First-principles data

Formula, Symmetry, Case, Method, Calculated band gap [eV]
C9H7As3, P-1, at 2 GPa, HSE06+D3(BJ), 1.0
KAgC2N2, "R-3m, no. 166", -, DFT-HSE06, 4.9
niobium carbide Nb3C2, "P4/mbm, no. 127", -, DFT-HSE06, 0.0
Ti-Mo-Al compound Ti3MoAl8, "Cm, no. 8", -, DFT-PBEsol, 0.0